Relaxed structures from a DFT study of an adlayer of EtCp on Rh(100)

They can include metastable forms and reference structures, such as a clean host or a free molecule. Learned potentials proposed many of the starting structures, and made any amorphous part.

A slab (C28H36Rh80), relaxed in rev-vdW-DF2 with the first 48 atoms held:
144
Lattice="10.7803 0 0 0 10.7803 0 0 0 27.5" pbc="T T F"
Rh 0 0 6
Rh 2.695 0 6
Rh 5.39 0 6
Rh 8.085 0 6
Rh 0 2.695 6
Rh 2.695 2.695 6
Rh 5.39 2.695 6
Rh 8.085 2.695 6
Rh 0 5.39 6
Rh 2.695 5.39 6
Rh 5.39 5.39 6
Rh 8.085 5.39 6
Rh 0 8.085 6
Rh 2.695 8.085 6
Rh 5.39 8.085 6
Rh 8.085 8.085 6
Rh 1.347 1.347 7.906
Rh 4.043 1.347 7.906
Rh 6.738 1.347 7.906
Rh 9.433 1.347 7.906
Rh 1.347 4.043 7.906
Rh 4.043 4.043 7.906
Rh 6.738 4.043 7.906
Rh 9.433 4.043 7.906
Rh 1.347 6.738 7.906
Rh 4.043 6.738 7.906
Rh 6.738 6.738 7.906
Rh 9.433 6.738 7.906
Rh 1.347 9.433 7.906
Rh 4.043 9.433 7.906
Rh 6.738 9.433 7.906
Rh 9.433 9.433 7.906
Rh 0 0 9.811
Rh 2.695 0 9.811
Rh 5.39 0 9.811
Rh 8.085 0 9.811
Rh 0 2.695 9.811
Rh 2.695 2.695 9.811
Rh 5.39 2.695 9.811
Rh 8.085 2.695 9.811
Rh 0 5.39 9.811
Rh 2.695 5.39 9.811
Rh 5.39 5.39 9.811
Rh 8.085 5.39 9.811
Rh 0 8.085 9.811
Rh 2.695 8.085 9.811
Rh 5.39 8.085 9.811
Rh 8.085 8.085 9.811
Rh 9.44 1.343 11.715
Rh 1.342 1.352 11.738
Rh 4.055 1.361 11.741
Rh 6.72 1.36 11.741
Rh 4.052 4.038 11.715
Rh 6.733 4.048 11.739
Rh 1.331 4.053 11.739
Rh 9.446 4.056 11.74
Rh 1.344 6.745 11.739
Rh 6.722 6.747 11.739
Rh 9.441 6.734 11.716
Rh 4.057 6.751 11.74
Rh 1.33 9.444 11.74
Rh 4.05 9.429 11.716
Rh 6.733 9.439 11.739
Rh 9.446 9.446 11.741
Rh 8.101 2.681 13.533
Rh 2.712 5.375 13.533
Rh 8.1 8.07 13.534
Rh 2.709 10.766 13.535
Rh 8.069 0.004 13.592
Rh 2.681 2.701 13.586
Rh 10.764 2.679 13.578
Rh 5.374 5.375 13.579
Rh 8.07 5.393 13.59
Rh 2.679 8.087 13.596
Rh 10.762 8.07 13.58
Rh 5.372 10.765 13.579
Rh 0.036 0.02 13.73
Rh 5.428 2.715 13.736
Rh 0.037 5.411 13.727
Rh 5.425 8.106 13.72
C 8.203 0.854 15.542
C 8.682 2.239 15.497
C 10.157 2.21 15.547
C 2.829 3.53 15.538
C 3.291 4.922 15.495
C 8.2 6.242 15.541
C 8.678 7.628 15.499
C 10.153 7.6 15.548
C 2.792 8.957 15.545
C 3.288 10.335 15.501
C 4.763 10.286 15.545
C 4.003 2.683 15.596
C 4.766 4.913 15.55
C 9.361 5.379 15.59
C 3.937 8.077 15.588
C 9.363 10.77 15.594
C 10.565 0.8 15.74
C 5.191 3.509 15.748
C 10.563 6.189 15.736
C 5.155 8.869 15.728
H 2.759 0.334 16.04
H 7.257 0.588 16.015
H 3.969 1.699 16.042
H 8.142 3.01 16.036
H 1.889 3.253 16.018
H 9.318 4.394 16.034
H 2.74 5.684 16.036
H 7.254 5.973 16.011
H 3.882 7.092 16.031
H 8.137 8.397 16.042
H 1.839 8.7 16.007
H 9.317 9.786 16.039
H 10.676 2.97 16.147
H 5.272 5.683 16.148
H 5.293 0.254 16.151
H 10.669 8.358 16.152
H 1.041 4.889 16.946
C 0.647 5.916 16.95
H 6.409 7.563 16.941
C 6.014 8.588 16.946
C 0.645 0.533 16.959
H 1.502 1.226 16.971
H 6.453 2.221 16.966
C 6.057 3.246 16.963
H 6.914 3.939 16.972
H 1.507 6.606 16.96
H 6.873 9.279 16.96
H 1.044 10.289 16.964
C 10.63 6.132 18.249
C 5.213 8.802 18.243
H 9.784 0.041 18.326
C 10.621 0.752 18.253
H 10.201 1.769 18.297
H 4.415 2.759 18.331
C 5.255 3.466 18.259
H 4.841 4.486 18.306
H 9.79 5.426 18.321
H 10.216 7.152 18.298
H 4.374 8.094 18.314
H 4.796 9.821 18.29
H 0.485 0.611 19.135
H 5.899 3.32 19.14
H 0.497 5.985 19.127
H 5.858 8.657 19.122
